Formula & Symmetry & System & Method & Remark & Result \\
\hline
β-Ga2O3 & C2/m, no. 12 & carbon–lithium complex (C_O–Li_Ga), charge +1, spin 1/2, on the Ga site with 6 O at a mean 2.00 Å and the O site with 4 Ga at a mean 2.01 Å, about Cs symmetry, nucleus: Li with 3 O at 1.78 to 1.92 Å and 1 C at 2.11 Å, part of the defect, 2.11 Å from the atom with the most spin & r2SCAN on HSE06 geometries & this charge is never the stable one & a_iso(⁷Li) 14.0 MHz; anisotropic ⁷Li hyperfine constant b (A∥ = a + 2b) 4.29 MHz; quadrupole coupling constant χ(⁷Li) -0.28 MHz; Voronoi atomic spin population ρ 0.051 electrons \\
diamond cubic Si & Fd-3m & Pt on Si's site next to interstitial Li, charge -1, spin 1, about Cs symmetry, nucleus: Li with 1 Pt at 2.45 Å and 9 Si at 2.45 to 2.77 Å, part of the defect, 2.45 Å from the atom with the most spin & r2SCAN on HSE06 geometries & the ground state is unsure; sensitive to the k-mesh & a_iso(⁷Li) 2.03 MHz; anisotropic ⁷Li hyperfine constant b (A∥ = a + 2b) 0.40 MHz; quadrupole coupling constant χ(⁷Li) 0.17 MHz; Voronoi atomic spin population ρ 0.035 electrons \\
wurtzite ZnO & P6_3mc, no. 186 & silver–lithium complex (Ag_Zn–Li_i), charge +1, spin 1/2, about Cs symmetry, nucleus: Li with 3 O at 1.83 to 1.95 Å, 5 Zn at 2.42 to 2.59 Å and 1 Ag at 2.60 Å, part of the defect, 2.6 Å from the atom with the most spin & r2SCAN on HSE06 geometries & - & a_iso(⁷Li) -1.81 MHz; anisotropic ⁷Li hyperfine constant b (A∥ = a + 2b) -0.61 MHz; quadrupole coupling constant χ(⁷Li) -0.31 MHz; Voronoi atomic spin population ρ -0.003 electrons \\
wurtzite AlN & P6_3mc, no. 186 & hafnium–lithium complex (Hf_Al–Li_Al), charge 0, spin 1/2, about C1 symmetry, nucleus: Li with 4 N at 1.92 to 2.26 Å, part of the defect, 2.26 Å from the atom with the most spin & HSE06 & - & a_iso(⁷Li) -2.39 MHz; anisotropic ⁷Li hyperfine constant b (A∥ = a + 2b) 3.45 MHz; quadrupole coupling constant χ(⁷Li) -0.31 MHz; EFG asymmetry parameter η 0.77; Voronoi atomic spin population ρ 0.033 electrons; p-orbital spin population in the atom's PAW sphere 0.003 electrons \\